Simulation summary

formula	symmetry	case	theory	result
hexagonal Hf2NiAsP	P6_3/mmc, #194	-	optB88-vdW	electronic density of states near the Fermi level (within about 0.4 eV) 0.271 states/eV per atom
HgZn2Te3	P3m1	-	r2SCAN meta-GGA	reciprocal of the direction-averaged inverse hole effective mass 0.155 m_e
tetragonal BaLu2O4	I4_1/amd, #141	substitutional sulfur impurity at the oxygen site (S_O), 1 out of 16	SG4	calculated widest gap in the density of states around E_F 2.844 eV; calculated energy separation between the highest filled and lowest empty states 2.844 eV
tetragonal AgZn2GaS4	I-42m, #121	(1 0 0) surface plane, thickness t = 5.5 Å	GGA-PBEsol	valence band maximum below the vacuum level 6.00 eV